DFT results

Compound; Space group; Method; D(E_F) [per eV per atom]
La4GaBiO; Cmcm; r2SCAN+rVV10; 0.65
Ca4RuIr2; C2/m; DFT (r2SCAN); 0.26
NiCo2Te4; C2/m; DFT (r2SCAN); 0.36
Sc2Mg3Al3; P-6m2; DFT (r2SCAN); 0.57